Computed values

* RbGeBr3 (space group R3m): r2SCAN+rVV10 E_form -1.2 eV per atom
* Ca2Ni5O12 (space group P-1): DFT (PBEsol) atomic volume 11 Å^3/atom
* alpha-NaAlO2: PBEsol, harmonic lowest Γ-point optical phonon frequency (PBEsol, negative if imaginary) 198 cm-1, ω_max(Γ) (PBEsol, no NAC) 665 cm-1, lowest phonon frequency at cell-doubling q-points (PBEsol, negative if imaginary) 109 cm-1, PBEsol frequency of the most unstable phonon mode (negative, or 0 if no mode is unstable) 0 cm-1, highest phonon frequency calculated with PBEsol 796 cm-1, centroid of the PBEsol phonon density of states 400 cm-1
* Gd2Mg3Al (space group R-3m): DFT (r2SCAN) atomic volume 25 Å^3/atom
* Be2ZnAs2 (space group P-3m1): hybrid DFT (HSE06) computed bandgap 0.0 eV
* Ni5PdSbTe2 (space group I4mm): DFT (r2SCAN) magnetic moment 0.0 μB per atom
* Tm3NiGe4 (space group Cc): DFT (PBE) E_form -0.7 eV per atom
* Tl2HfCl6 (space group Fm-3m): hybrid DFT (HSE06) computed min. direct gap 5.30 eV